Computed values

optB88-vdW gives Ti4In [Immm, No. 71] an electronic DOS in a window of about ±0.4 eV centered on the Fermi energy of 1.366 states/eV per atom.
DFT-PBEsol predicts that ZnHfBi [P4/nmm, No. 129] has an electronic DOS in a window of about ±0.4 eV centered on the Fermi energy of 0.456 states/eV per atom.
r²SCAN+SOC predicts that VTaGe4 [P-1, No. 2] has an electronic DOS in a window of about ±0.4 eV centered on the Fermi energy of 0.358 states/eV per atom.
BEEF-vdW predicts that Hf2ZnN [C2/m, No. 12] has an electronic DOS in a window of about ±0.4 eV centered on the Fermi energy of 0.409 states/eV per atom.
WC gives AgPd2Sn [P4/mmm, No. 123] an electronic DOS in a window of about ±0.4 eV centered on the Fermi energy of 0.446 states/eV per atom.
MGGAC predicts that NbPtSi [Pnma] (on the lattice of HfPtSi) has an electronic DOS in a window of about ±0.4 eV centered on the Fermi energy of 0.544 states/eV per atom.
vdW-DF3-opt2 predicts that Ti3Se2S4 [C2/m, No. 12] has an electronic DOS in a window of about ±0.4 eV centered on the Fermi energy of 0.307 states/eV per atom, a Hill-averaged shear modulus GH of 29.58 GPa, an isotropic Young's modulus in the Voigt–Reuss–Hill (VRH) scheme of 71.29 GPa, a frequency of the highest optical mode at Γ in the computed cell of 355.9 cm^-1 and a Poisson's ratio (Voigt–Reuss–Hill average) of 0.205.
r²SCAN+SOC predicts that Ga2AlN2Sb [Cm, No. 8] has an electronic DOS in a window of about ±0.4 eV centered on the Fermi energy of 0.172 states/eV per atom.
DFT-PBEsol predicts that Ta5WN6 [P-6, No. 174] has an electronic DOS in a window of about ±0.4 eV centered on the Fermi energy of 0.282 states/eV per atom, a Hill-averaged shear modulus GH of 169.3 GPa, an isotropic Young's modulus in the Voigt–Reuss–Hill (VRH) scheme of 434.1 GPa, a c11 of 519.8 GPa, a c12 of 246.9 GPa and a c13 of 199.1 GPa.
DFT-PBEsol gives Ta8CuRuRh2 [I4/mmm, No. 139] an electronic DOS in a window of about ±0.4 eV centered on the Fermi energy of 0.896 states/eV per atom.
DFT (LDA) gives LaPd2As2 [Fmmm, No. 69] an electronic DOS in a window of about ±0.4 eV centered on the Fermi energy of 0.348 states/eV per atom.
DFT (LDA) predicts that Hf3ZrV2N6 [P-6m2, No. 187] has an electronic DOS in a window of about ±0.4 eV centered on the Fermi energy of 0.506 states/eV per atom.
DFT (LDA) gives Al5B2P2Sb5 [R3m] (on the lattice of Al5B2P2As5) an electronic DOS in a window of about ±0.4 eV centered on the Fermi energy of 0.126 states/eV per atom.
r²SCAN-L predicts that Au2B [Pnnm] has an electronic DOS in a window of about ±0.4 eV centered on the Fermi energy of 0.312 states/eV per atom.
TM gives Nb4Si3GeS4 [I-42m] an electronic DOS in a window of about ±0.4 eV centered on the Fermi energy of 0.463 states/eV per atom.
DFT-PBEsol gives La2GaGe3 [C2, No. 5] an electronic DOS in a window of about ±0.4 eV centered on the Fermi energy of 0.445 states/eV per atom and a frequency of the highest optical mode at Γ in the computed cell of 251.9 cm^-1.